DFT results

FeCoPt<sub>2</sub> in I-4m2, No. 119
functional: MACE-MPA-0 (machine-learned potential)
Hill shear modulus: 86.86 GPa
Young's modulus (Voigt–Reuss–Hill average): 230.3 GPa
c<sub>11</sub>: 278.2 GPa
c<sub>12</sub>: 206.6 GPa
c<sub>13</sub>: 172.5 GPa
c<sub>33</sub>: 325.4 GPa

WZrTe<sub>4</sub>, 2D slab
functional: DFT-r2SCAN
calculated energy band gap: 0.00 eV

BiSbSe<sub>3</sub> in R3m, No. 160
functional: PBE+D3(BJ)
mean atomic volume: 27.2 Å^3/atom

BiSbTe<sub>3</sub> in Cm, No. 8, Cm ordering, 56% unlike pairs
functional: PBE+D3(BJ)
E<sub>f</sub>: -0.18 eV atom⁻¹

SnWO5 in Pm
functional: DFT-PBE
smallest first-neighbour distance of tungsten: 1.806 angstrom
distance from W to its farthest first-shell neighbor: 2.075 angstrom

CdZnSSe in P3m1, No. 156, uniaxial [0001] strain of -2.4%
functional: DFT-PBEsol
minimum optical phonon frequency ω<sub>min</sub> at the Γ point (imaginary modes negative): 38.52 cm⁻¹

InGaO3 in R32
functional: DFT-PBEsol
E<sub>f</sub>: -1.77 eV atom⁻¹

Ga<sub>3</sub>AlP<sub>3</sub>Sb in Pmm2, No. 25
functional: GFN1-xTB (tight binding)
mean atomic volume: 23.6 Å^3/atom

NaLi<sub>2</sub>F<sub>3</sub> in I4/mmm, No. 139
functional: SevenNet-l3i5 (machine-learned potential)
remark: without LO-TO splitting
top zone-centre optical mode: 463 cm⁻¹

Ta<sub>3</sub>PdSi<sub>4</sub> in Pm, No. 6
functional: MACE-MPA-0 (machine-learned potential)
remark: doubtful: it relaxed to a cell whose proportions differ from the given one's by over 8%
minimum optical phonon frequency ω<sub>min</sub> at the Γ point (imaginary modes negative): 60.42 cm⁻¹

BaAl<sub>2</sub> in Fd-3m, No. 227
functional: DFT-PBEsol
mean atomic volume: 24.6 Å^3/atom

LAO (LaAlO<sub>3</sub>) in I4/mcm, No. 140, shear strain of +3% between the [110] and [001] directions
functional: MACE-MPA-0 (machine-learned potential)
total energy per atom referenced to zero strain: 2.434 meV per atom
shear stress τ: 3.650 GPa

ZrAl2Sn in Pmm2, +2% uniaxial strain along [100]
functional: MS2
remark: doubtful
average Fermi velocity: 4.796 10⁵ m/s

Li<sub>6</sub>CoMnN<sub>4</sub> in I222, No. 23, (001) plane strained biaxially by -1.5%
functional: WC
remark: doubtful
mean atomic volume: 8.6 Å^3/atom

LaYH<sub>6</sub>O<sub>6</sub> in P-6, No. 174, (0001) plane strained biaxially by -2.4%
functional: PET-OMat-S (machine-learned potential)
total energy per atom referenced to zero strain: 3.350 meV per atom
average in-plane stress (σ<sub>xx</sub> + σ<sub>yy</sub>)/2 (tensile > 0): -2.268 GPa

Tl2CdSnTe4 in I-42m, -1.5% uniaxial strain along [110]
functional: DFT (LDA)
remark: doubtful: the gap is so narrow that the bands may be inverted
CBM effective mass: 0.16 m_e

ordered Sc<sub>0.6</sub>In<sub>0.4</sub>N in R-3m, No. 166, (0001) plane strained biaxially by +2.4%
functional: DFT-PBEsol
a: 3.311 angstrom
c: 38.40 angstrom
mass per unit volume: 5.936 g/cm^3
average nearest-neighbor distance: 2.282 angstrom
smallest first-neighbour distance of nitrogen: 2.263 angstrom
distance from N to its farthest first-shell neighbor: 2.342 angstrom

SiGe in Pmma
functional: DFT-HSE06
calculated energy band gap: 0.97 eV
experimental value: Si0.5Ge0.5 (alloy, amorphous): optical gap = 1.45 eV (film, hydrogenated a-Si,Ge:H, about 50 at.% Ge, glow discharge, Tauc plot)

MnCl2 in C2/m, -3.6% biaxial strain in the (001) plane
functional: DFT-HSE06
maximum local spin moment: 4.475 Bohr magnetons

ReNa<sub>2</sub>Cl<sub>6</sub> in R-3, No. 148, in the ReAg<sub>2</sub>Cl<sub>6</sub> lattice
functional: rVV10
minimum optical phonon frequency ω<sub>min</sub> at the Γ point (imaginary modes negative): 56.98 cm⁻¹

HgZn<sub>3</sub>S<sub>2</sub>Te<sub>2</sub> in P3m1, No. 156, (0001) plane strained biaxially by -1%
functional: PET-MAD-S 1.6 (machine-learned potential)
mean atomic volume: 25.2 Å^3/atom

TaNbO<sub>5</sub> in Pm, No. 6, uniaxial [100] strain of -1.5%
functional: GLLB-SC
remark: doubtful
reciprocal of the direction-averaged inverse hole effective mass: 2.547 m_e

KLaTi2O6 in P4/mmm, P4/mmm order with 33% unlike pairs
functional: DFT (LDA)
mean atomic volume: 11.5 Å^3/atom

CdZnW<sub>2</sub>O<sub>8</sub> in P2, No. 3
functional: PET-MAD-S 1.6 (machine-learned potential)
remark: without LO-TO splitting
top zone-centre optical mode: 876 cm⁻¹

Sr2Ca2As2O in Cmm2, +2% biaxial strain in the (100) plane, other dimensions held
functional: DFT-r2SCAN
average nearest-neighbor distance: 2.696 angstrom
smallest first-neighbour distance of strontium: 2.445 angstrom
distance from Sr to its farthest first-shell neighbor: 2.804 angstrom

AgAuCuSn in P3m1, No. 156, (0001) plane strained biaxially by -2%
functional: DFT-r2SCAN
remark: doubtful
total energy per atom referenced to zero strain: 7.183 meV per atom

CuZr in Cm, No. 8
functional: EAM (force field)
remark: doubtful: it relaxed to a cell whose proportions differ from the given one's by over 8%
E − E(CsCl-type): 90.05 meV per atom

TaMoS<sub>3</sub>Se in P3m1, No. 156
functional: LDA (VWN)
average DOS within approximately ±0.2 eV of the Fermi level: 0.435 states/eV per atom

InGaAlAs3 in Cm
functional: PET-OMat-S+D3(BJ) (machine-learned potential)
remark: without LO-TO splitting
top zone-centre optical mode: 369 cm⁻¹

MgSnH<sub>3</sub> in Cmcm, No. 63, at p = 2 GPa
functional: DFT-PBEsol
mean atomic volume: 11.5 Å^3/atom

Ba<sub>2</sub>TiSnO<sub>6</sub> in P4/mmm, No. 123, [100] axis strained by +1.5%, remaining dimensions unchanged
functional: DFT-PBEsol
average nearest-neighbor distance: 2.172 angstrom
smallest first-neighbour distance of titanium: 1.946 angstrom
distance from Ti to its farthest first-shell neighbor: 2.064 angstrom

BiNbC<sub>2</sub> in P3m1, No. 156
functional: PBE+D3(BJ)
mean atomic volume: 17.3 Å^3/atom